1. Hf<sub>3</sub>ZrV<sub>4</sub>Ge<sub>4</sub> in I4mm, no. 107: DFT-r2SCAN volume 17 Å³/atom
2. Cd<sub>5</sub>HgSe<sub>3</sub>Te<sub>3</sub> in P3m1, no. 156: DFT-HSE06 (remark: doubtful: it includes the strain energy of another functional's geometry) formation energy -0.6 eV/atom
3. cooperite (platinum(II) sulfide): PET-MAD-S 1.6 (machine-learned potential) lowest optical phonon at the zone centre (negative if imaginary) 106.9 cm⁻¹
4. Lu<sub>3</sub>GeSe<sub>2</sub> in Immm, no. 71: r2SCAN-L formation energy -1.6 eV/atom
5. CsZnBiF<sub>6</sub> in P312, no. 149: DFT-PBEsol (remark: without LO-TO splitting) highest zone-center phonon 427 cm-1
6. HgZn<sub>4</sub>S<sub>5</sub> in I-4, no. 82, (001) biaxial strain, ε = -0.8%: DFT (LDA) computed band gap 1.2 eV
7. Hf<sub>3</sub>TaO in Pm-3m, no. 221: DFT (LDA) lowest optical phonon at the zone centre (negative if imaginary) 118.6 cm⁻¹
8. Hg<sub>3</sub>Zn<sub>4</sub>Se<sub>7</sub> in I-4m2, no. 119: r2SCANh+SOC computed smallest direct gap 0.939 eV
9. Sr<sub>6</sub>InGa<sub>2</sub>Si<sub>3</sub> in C2, no. 5: DFT-r2SCAN computed band gap 0.0 eV
10. CsRbLi<sub>2</sub>I<sub>4</sub> in Imm2, no. 44: DFT-r2SCAN volume 42 Å³/atom
11. In<sub>2</sub>AlAsSb<sub>2</sub> in P3m1, no. 156: PET-OMat-S (machine-learned potential) (remark: without LO-TO splitting) highest zone-center phonon 329 cm-1
12. VAl in Cmmm, no. 65: DFT-r2SCAN resistivity at 300 K 12 μΩ cm
13. B<sub>2</sub>NP in R3m, no. 160, (10-10) biaxial strain, ε = +4.5%: WC energy relative to the unstrained cell 56.35 meV/atom, mean in-plane stress, positive in tension 20.86 GPa
14. Cu₂HgSnTe₄ in I-42m, +1.5% biaxial strain in the (001) plane: DFT-r2SCAN strain normal to the (001) plane -1.839 %
15. YAl<sub>2</sub>ScO<sub>6</sub> in P1, no. 1: SevenNet-0 (machine-learned potential) bulk modulus 140 GPa
16. ScIn<sub>2</sub>AlN<sub>4</sub> in R3m, no. 160: DFT-PBEsol electron effective mass 0.38 m_e